Computed values

Crystal & Space group & Case & Functional & Remark & Result \\
\hline
Ga6PAs4Sb & Cm & - & DFT (LDA) & - & calculated E$_{LUMO}$ − E$_{HOMO}$ 0.043 eV \\
cesium neptunium bromide (Cs$_2$NpBr$_6$) & Fm$\bar{3}$m & - & DFT-r2SCAN & doubtful & calculated E$_{LUMO}$ − E$_{HOMO}$ 1.650 eV \\
tetragonal Zn$_2$TiO$_4$ & - & Mo replacing Ti, 1 in 4 & DD-r²SCANH & - & calculated E$_{LUMO}$ − E$_{HOMO}$ 2.385 eV; cell spin magnetic moment 2 μB; highest spin moment of any atom 1.680 μB \\
Ga$_5$Al$_2$As$_3$Sb$_4$ & Imm2 & In replacing Ga (next to 3 As and 1 Sb), 1 in 10 & PBEsol+D3 & - & calculated E$_{LUMO}$ − E$_{HOMO}$ 0.000 eV \\
Ga$_6$P$_3$As$_2$Sb & Pmm2 & neutral interstitial Sb, 24-atom cell & DFT-HSE06 & - & calculated E$_{LUMO}$ − E$_{HOMO}$ 0.000 eV \\
Cd5HgTe6 & R3 & neutral Cd vacancy (site 2 of 3), 24-atom cell & DFT-HSE06 & - & calculated E$_{LUMO}$ − E$_{HOMO}$ 0.000 eV \\
In5Ga3As8 & P3m1 & neutral Ga-on-In antisite (site 3 of 3), 32-atom cell & r²SCAN+rVV10 & - & calculated E$_{LUMO}$ − E$_{HOMO}$ 0.074 eV \\
cubic BaSi$_2$ & - & - & DFT (LDA) & doubtful: the k-points may have missed a band edge, or a crossing of bands & calculated E$_{LUMO}$ − E$_{HOMO}$ 0.099 eV \\
kieserite-type H$_2$MnSeO$_5$ & - & neutral Mn vacancy, 36-atom cell & DD-RSH-CAM & not the ground state & calculated E$_{LUMO}$ − E$_{HOMO}$ 4.659 eV; cell spin magnetic moment 13 μB; highest spin moment of any atom 4.502 μB \\
AlBN$_2$ & P$\bar{4}$m2 & neutral Al vacancy, 32-atom cell & DFT-PBEsol & - & calculated E$_{LUMO}$ − E$_{HOMO}$ 0.000 eV \\
Sn$_5$Ge$_4$Si$_7$ & Pm & neutral Ge vacancy (site 3 of 4), 32-atom cell & MS1 & - & calculated E$_{LUMO}$ − E$_{HOMO}$ 0.000 eV \\
GeBiTe$_3$ & P$\bar{3}$1m & Sn replacing Bi, 1 in 6 & DFT (LDA) & - & calculated E$_{LUMO}$ − E$_{HOMO}$ 0.000 eV \\